ordered Hf0.5Zr0.5O2 (Pc, #7), complex of a W-on-Hf substitution and a Ga-on-Hf substitution (W_Hf–Ga_Hf), polar orthorhombic phase, Hf and Zr in alternate (001) planes, charge -2, spin 3/2, about C1 symmetry, nucleus: O with 1 Ga at 1.93 Å, 1 W at 2.10 Å and 1 Zr at 2.13 Å, 2.1 Å from the atom with the most spin by HSE06 => principal component of A(¹⁷O) with the smallest absolute value -0.17 MHz, ¹⁷O principal hyperfine coupling constant (middle by magnitude) -4.01 MHz, largest-magnitude principal value of the ¹⁷O hyperfine tensor 4.27 MHz, core correction A1c to the ¹⁷O Fermi-contact hyperfine coupling 1.74 MHz
monoclinic zirconium(IV) oxide, complex of interstitial O and a Cl-on-O substitution (O_i–Cl_O), charge -2, spin 1/2, on the O site with 3 Zr at a mean 2.09 Å, about C1 symmetry, nucleus: O with 4 Zr at 2.12 to 2.28 Å, 2.12 Å from the atom with the most spin by HSE06 => principal component of A(¹⁷O) with the smallest absolute value 6.27 MHz, ¹⁷O principal hyperfine coupling constant (middle by magnitude) 8.60 MHz, largest-magnitude principal value of the ¹⁷O hyperfine tensor -11.4 MHz, core correction A1c to the ¹⁷O Fermi-contact hyperfine coupling 2.96 MHz
alpha-aluminum(III) oxide, complex of an Al vacancy and a C-on-Al substitution (V_Al–C_Al), charge +1, spin 3/2, about C1 symmetry, nucleus: O with 3 Al at 1.87 to 1.94 Å, 9.38 Å from the atom with the most spin, mean of 2 alike by HSE06 (remark: a state with opposed spins is lower; the ground state is unsure) => principal component of A(¹⁷O) with the smallest absolute value 24.0 MHz, ¹⁷O principal hyperfine coupling constant (middle by magnitude) 24.1 MHz, largest-magnitude principal value of the ¹⁷O hyperfine tensor -97.0 MHz, core correction A1c to the ¹⁷O Fermi-contact hyperfine coupling 33.8 MHz
HfSiO4 (I41/amd), Si on Hf's site next to interstitial H, charge 0, spin 1/2, about C1 symmetry, nucleus: O with 1 Si at 1.61 Å and 1 Hf at 2.15 Å, 2.54 Å from the atom with the most spin by HSE06 (remark: this charge is never the stable one) => principal component of A(¹⁷O) with the smallest absolute value -69.8 MHz, ¹⁷O principal hyperfine coupling constant (middle by magnitude) -70.0 MHz, largest-magnitude principal value of the ¹⁷O hyperfine tensor -93.3 MHz, core correction A1c to the ¹⁷O Fermi-contact hyperfine coupling 5.15 MHz
beta-gallium sesquioxide (C2/m, #12), complex of a Li-on-Ga substitution and an In-on-Ga substitution (Li_Ga–In_Ga), charge -1, spin 1/2, on the Ga site with 4 O at a mean 1.84 Å and the Ga site with 6 O at a mean 2.00 Å, about C1 symmetry, nucleus: O with 1 Ga at 1.98 Å, 1 Li at 2.00 Å and 1 In at 2.17 Å, with the most spin by HSE06 => principal component of A(¹⁷O) with the smallest absolute value 85.4 MHz, ¹⁷O principal hyperfine coupling constant (middle by magnitude) 87.4 MHz, largest-magnitude principal value of the ¹⁷O hyperfine tensor -308 MHz, core correction A1c to the ¹⁷O Fermi-contact hyperfine coupling 113 MHz
hafnium(IV) oxide (HfO2) (Pca21, #29), complex of a Zr-on-Hf substitution and a F-on-O substitution (Zr_Hf–F_O), charge 0, spin 1/2, on the O site with 3 Hf at a mean 2.10 Å, about C1 symmetry, nucleus: O with 2 Hf at 2.01 to 2.09 Å and 1 Zr at 2.20 Å, 2.2 Å from the atom with the most spin by HSE06 (remark: the electron may be partly the host's own) => principal component of A(¹⁷O) with the smallest absolute value 0.30 MHz, ¹⁷O principal hyperfine coupling constant (middle by magnitude) 0.79 MHz, largest-magnitude principal value of the ¹⁷O hyperfine tensor -13.0 MHz, core correction A1c to the ¹⁷O Fermi-contact hyperfine coupling 2.77 MHz
cubic yttrium sesquioxide (Ia-3, #206), Bi-on-Y substitution (Bi_Y), charge -1, spin 1/2, on the Y site with 6 O at a mean 2.28 Å, about C3 symmetry, nucleus: O with 4 Y at 2.25 to 2.33 Å, 4.44 Å from the atom with the most spin, mean of 3 alike by HSE06 (remark: this charge is never the stable one) => principal component of A(¹⁷O) with the smallest absolute value -0.60 MHz, ¹⁷O principal hyperfine coupling constant (middle by magnitude) -0.63 MHz, largest-magnitude principal value of the ¹⁷O hyperfine tensor -1.32 MHz, core correction A1c to the ¹⁷O Fermi-contact hyperfine coupling 0.10 MHz
c-diindium trioxide, complex of a N-on-O substitution and a N-on-O substitution (N_O–N_O), charge +2, spin 1, about C2 symmetry, nucleus: O with 4 In at 2.10 to 2.28 Å, 3.25 Å from the atom with the most spin, mean of 2 alike by HSE06 => principal component of A(¹⁷O) with the smallest absolute value -3.20 MHz, ¹⁷O principal hyperfine coupling constant (middle by magnitude) -3.29 MHz, largest-magnitude principal value of the ¹⁷O hyperfine tensor -7.01 MHz, core correction A1c to the ¹⁷O Fermi-contact hyperfine coupling 0.85 MHz